Q: What does r²SCAN give for monoclinic SrHf(PO4)2 (C2/m, monoclinic)?
A: The energy separation between the two highest valence bands is 0.13 eV.

Task: estimate the r²SCAN result for La2VAgN (P4/mmm).
Answer: ρλ along the worst axis 18.7 ×10⁻¹⁶ Ω m² and spin polarization of the current 8 %

Q: What does HSE give for KAgSc2Br8 (P2/m)?
A: The calculated smallest direct gap is 3.30 eV and the calculated SOC-corrected band gap is 3.15 eV.

Q: What does r²SCAN give for orthorhombic V2IrGa (Immm, orthorhombic)?
A: The magnitude of the V spin magnetic moment with spin-orbit coupling is 1.03 Bohr magnetons.

Q: What does r²SCAN give for hexagonal Zr4GaC2As (P-6m2, hexagonal)?
A: The ε2^inter(0.5 eV) is 26, the ε2^inter(0.75 eV) is 17, the ε2^inter(1 eV) is 18, the ε2^inter(1.25 eV) is 20, the ε2^inter(1.5 eV) is 20 and the ε2^inter(2 eV) is 15.

Q: What does r²SCAN+U give for Rb2KMnO4 (Imm2)?
A: The effective valence band density of states (300 K) is 9.9e+19 per cm³, the splitting between the top valence band and the next same-spin band is 0.25 eV and the ΔE to VB top of opposite spin is 1.20 eV.

Task: estimate the r²SCAN result for tetragonal VCo4Ni15 (P4/mmm, tetragonal).
Answer: cell volume per atom 10.7 Å³/atom

Q: What does r²SCAN+rVV10 give for orthorhombic CHCl3 (Pnma, orthorhombic)?
A: The energy separation between the two highest valence bands is 0.00 eV.

Task: estimate the r²SCAN+U+rVV10 result for trigonal RbNaVI6 (P312, trigonal).
Answer: net magnetization 0.00 μB/atom

Task: estimate the HSE result for KCeMnWO6 (R3m).
Answer: highest Mn on-site moment magnitude within atom-centered spheres 4.12 Bohr magnetons and highest Ce on-site moment magnitude within atom-centered spheres 0.95 Bohr magnetons

Task: estimate the r²SCAN+rVV10 result for LaAs2 (P21/c).
Answer: electron eff. mass (19° off the (100) normal) 0.27 m₀, me* along b 0.50 m₀ and effective electron mass at 19° to the c direction 1.2 m₀

Task: estimate the r²SCAN result for Zr3Mo (P4/mmm).
Answer: first-neighbor distance r(Zr–Mo) 2.87 Å and shortest Zr–Zr bond length 3.16 Å

Q: What does r²SCAN+U give for BaFeCr2O8 (P-1)?
A: The ⟨V_Bader⟩(Ba) is 23.9 Å3, the ⟨V_Bader⟩(Fe) is 8.8 Å3, the ⟨V_Bader⟩(Cr) is 7.3 Å3 and the ⟨V_Bader⟩(O) is 16.3 Å3.

Q: What does r²SCAN give for monoclinic V3Mo3Fe (P2_1/m, monoclinic)?
A: The ⟨V_Bader⟩(V) is 11.3 Å3, the ⟨V_Bader⟩(Mo) is 16.6 Å3 and the ⟨V_Bader⟩(Fe) is 14.5 Å3.

Q: What does r²SCAN give for tetragonal MgHf2In (P4/mmm, tetragonal)?
A: The ⟨V_Bader⟩(Mg) is 6.4 Å3, the ⟨V_Bader⟩(Hf) is 23.6 Å3 and the ⟨V_Bader⟩(In) is 31.4 Å3.

Task: estimate the r²SCAN result for Cu5O4(PO4)2 (Pc).
Answer: net magnetization 0.00 μB/atom

Q: What does r²SCAN give for ScHfAu4 (P4/mmm)?
A: The average net Bader charge per Sc atom is 1.71 e, the average net Bader charge per Hf atom is 1.90 e and the average net Bader charge per Au atom is -0.90 e.

Q: What does r²SCAN give for orthorhombic HoPS (Pnma, orthorhombic)?
A: The ⟨V_Bader⟩(Ho) is 14.6 Å3, the ⟨V_Bader⟩(P) is 20.4 Å3 and the ⟨V_Bader⟩(S) is 23.7 Å3.

Q: What does r²SCAN shifted to the HSE06 gap give for disodium rhodizonate (NaC3O3)?
A: The calculated absorption onset energy minus bandgap is 0.19 eV, the E_onset (direct absorption, α = 10/μm) is 1.65 eV, the optical absorption coefficient for vertical transitions at a wavelength of 589 nm is 57 per μm and the η_max of an ideal 0.5 μm thick solar cell (direct transitions only) is 25.6 %.

Q: What does r²SCAN give for monoclinic La2RhGa2 (C2/m, monoclinic)?
A: The bare conduction-electron plasma energy Ep is 2.38 eV, the lowest principal unscreened plasma frequency is 2.02 eV, the first (lowest) plasmon energy is 12.51 eV, the plasmonic quality factor −ε1/ε2 at 633 nm is 0.03, the solar absorptance αs (opaque) is 43 % and the luminous transmittance T_lum for a 10 nm thin film is 23 %.

Q: What does r²SCAN give for CoNiZn2 (Cmmm)?
A: The bare conduction-electron plasma energy Ep is 5.07 eV, the lowest principal unscreened plasma frequency is 4.38 eV, the first (lowest) plasmon energy is 14.49 eV, the plasmonic quality factor −ε1/ε2 at 633 nm is 0.28, the solar absorptance αs (opaque) is 40 % and the luminous transmittance T_lum for a 10 nm thin film is 25 %.

Q: What does r²SCAN+rVV10 give for orthorhombic Rb2TaNiS4 (Fddd, orthorhombic)?
A: The n-type DOS effective mass is 6.6 m₀, the conduction-band effective DOS at room temperature is 4.2e+20 per cm³, the gap to the next-higher conduction band in the same spin channel is 0.00 eV, the separation between Ec↑ and Ec↓ is 1.37 eV, the mh* is 10 m₀ and the valence band DOS mass is 8.1 m₀.

Q: What does r²SCAN give for orthorhombic CsBiUO6 (Imma, orthorhombic)?
A: The ⟨V_Bader⟩(Cs) is 41.0 Å3, the ⟨V_Bader⟩(Bi) is 12.7 Å3, the ⟨V_Bader⟩(U) is 14.2 Å3 and the ⟨V_Bader⟩(O) is 16.7 Å3.

Task: estimate the r²SCAN result for Sn-119 Moessbauer spectrometry of orthorhombic Ca5Zn2Sn5 (Immm, orthorhombic).
Answer: average isomer shift relative to CaSnO3 or SnO2 2.03 mm/s

Task: estimate the r²SCAN result for SmRh3 (P63/mmc).
Answer: ε2^inter(3 eV) 17 and ε2^inter(5 eV) 7.7

Task: estimate the r²SCAN result for Zr2PdSi2 (C2/m).
Answer: cell volume per atom 17.1 Å³/atom

Q: What does r²SCAN+U give for FrV(PO4)2 (C2/m)?
A: The ⟨V_Bader⟩(Fr) is 41.1 Å3, the ⟨V_Bader⟩(V) is 6.1 Å3, the ⟨V_Bader⟩(P) is 2.9 Å3 and the ⟨V_Bader⟩(O) is 15.9 Å3.

Q: What does r²SCAN shifted to the HSE06 gap give for Ba2Sb2O5 (P21/c)?
A: The RI at 589 nm (vibration direction 26° from a) is 2.14, the refractive index at 589 nm for light polarized along b is 2.19 and the refractive index (589 nm, 21° from c) is 2.32.

Q: What does r²SCAN give for monoclinic PdAu8In2 (C2/m, monoclinic)?
A: The first-neighbor distance r(Au–In) is 2.83 Å, the first-neighbor distance r(Pd–Au) is 2.84 Å and the shortest Au–Au bond length is 2.87 Å.

Task: estimate the r²SCAN result for hexagonal Sc3Ni2Al4 (P-6, hexagonal).
Answer: scandium electric field gradient (Vzz) 1.04 ×10²¹ V/m², EFG asymmetry (Sc) 0.01, abs(CQ) for Sc 5.53 MHz and highest-frequency Sc NQR line 1.18 MHz

Task: estimate the r²SCAN result for rhombohedral Cu3V4Te8 (R3m, rhombohedral).
Answer: spontaneous magnetization 0.25 T and spin polarisation P(EF) 66 %

Q: What does r²SCAN give for tetragonal ScZr2SnC (P4/mmm, tetragonal)?
A: The abs(CQ) for Zr is 109 MHz, the highest-frequency Zr NQR line is 32.3 MHz, the tin electric field gradient (Vzz) is -1.20 ×10²¹ V/m², the EFG asymmetry (Sn) is 0.00, the carbon electric field gradient (Vzz) is 0.64 ×10²¹ V/m² and the EFG asymmetry (C) is 0.00.